Crystal & System & Theory & Remark & Result \\
\hline
reaction AlH3(N(CH3)3)* → AlH2(N(CH3)3)* + H* on Al-terminated γ-TiAl(110) precovered with 6.6 I per nm² & slab area 1.37 × 10⁻¹⁴ cm² per cell & optB88-vdW//rev-vdW-DF2 & the same calculation in rev-vdW-DF2 missed its lab check on clean surfaces' barriers; the layer rearranges into a higher form than its reference, and a lower one may exist; it may split as it lands; the surface itself rearranges; may include a further rebuilding of the surface; no saddle was found on the path; the top lies below the separated reactants or products & maximum energy along the proposed reaction path, relative to the adsorbed reactant -0.01 eV \\
N$_{2}$O* decomposition to N$_{2}$* + O* over Rh(111) in the presence of coadsorbed ethylcyclopentadienyl (EtCp) at 1.9 nm⁻² & slab area 1.57 × 10⁻¹⁴ cm² per cell & r²SCAN+rVV10//rev-vdW-DF2 & the same calculation in rev-vdW-DF2 missed its lab check on clean surfaces' barriers; no saddle was found on the path; the slab's lower magnetic state isn't used & maximum energy along the proposed reaction path, relative to the adsorbed reactant 0.00 eV; E$_{max}$(proposed path) − E(separately adsorbed products) 2.34 eV; maximum energy along the proposed reaction path, relative to the gas-phase reactant -1.06 eV \\